Calculated properties

HSE06 with spin–orbit coupling predicts that holes in rhombohedral Ag2TiTeO6 in R3 has a thermopower S with 1e+18 carriers/cm³ at room temperature of 767 uV/K, a thermopower S with 1e+19 carriers/cm³ at room temperature of 569 uV/K, a thermopower S with 1e+20 carriers/cm³ at room temperature of 371 uV/K and a thermopower S with 1e+21 carriers/cm³ at room temperature of 178 uV/K. r²SCAN with spin–orbit coupling predicts that holes in hexagonal Ag2HfF6 in P-62m (remark: The holes are so heavy that they may hop rather than move in bands, which the calculation assumes) has a thermopower S with 1e+18 carriers/cm³ at room temperature of 757 uV/K, a thermopower S with 1e+19 carriers/cm³ at room temperature of 559 uV/K, a thermopower S with 1e+20 carriers/cm³ at room temperature of 362 uV/K and a thermopower S with 1e+21 carriers/cm³ at room temperature of 175 uV/K. r²SCAN with spin–orbit coupling gives electron carriers in hexagonal Al5C3N in P6_3/mmc a thermopower S with 1e+18 carriers/cm³ at room temperature of -472 uV/K, a thermopower S with 1e+19 carriers/cm³ at room temperature of -278 uV/K, a thermopower S with 1e+20 carriers/cm³ at room temperature of -112 uV/K and a thermopower S with 1e+21 carriers/cm³ at room temperature of -28 uV/K. r²SCAN with spin–orbit coupling predicts that electrons in Zn3TeS2 in Cc has a thermopower S with 1e+18 carriers/cm³ at room temperature of -265 uV/K, a thermopower S with 1e+19 carriers/cm³ at room temperature of -101 uV/K and a thermopower S with 1e+20 carriers/cm³ at room temperature of -27 uV/K. HSE06 with spin–orbit coupling gives electron carriers in monoclinic KScF4 (potassium scandium tetrafluoride) in C2/m a thermopower S with 1e+18 carriers/cm³ at room temperature of -669 uV/K, a thermopower S with 1e+19 carriers/cm³ at room temperature of -470 uV/K, a thermopower S with 1e+20 carriers/cm³ at room temperature of -269 uV/K and a thermopower S with 1e+21 carriers/cm³ at room temperature of -51 uV/K. HSE06 with spin–orbit coupling gives electron carriers in orthorhombic Rb2O2 (dirubidium peroxide) in Immm a thermopower S with 1e+18 carriers/cm³ at room temperature of -511 uV/K, a thermopower S with 1e+19 carriers/cm³ at room temperature of -315 uV/K, a thermopower S with 1e+20 carriers/cm³ at room temperature of -138 uV/K and a thermopower S with 1e+21 carriers/cm³ at room temperature of -30 uV/K. HSE06 with spin–orbit coupling gives holes in brannerite-type zinc metavanadate a thermopower S with 1e+18 carriers/cm³ at room temperature of 621 uV/K, a thermopower S with 1e+19 carriers/cm³ at room temperature of 424 uV/K, a thermopower S with 1e+20 carriers/cm³ at room temperature of 232 uV/K and a thermopower S with 1e+21 carriers/cm³ at room temperature of 81 uV/K. r²SCAN with spin–orbit coupling gives electrons in SnSiO3 in R-3 a thermopower S with 1e+18 carriers/cm³ at room temperature of -631 uV/K, a thermopower S with 1e+19 carriers/cm³ at room temperature of -433 uV/K, a thermopower S with 1e+20 carriers/cm³ at room temperature of -236 uV/K and a thermopower S with 1e+21 carriers/cm³ at room temperature of -59 uV/K.